DFT results

Within SevenNet-0 (machine-learned potential), Mg3ZnSe4 in I-42m (remark: without LO-TO splitting) is found to have a top optical phonon of 270 cm-1.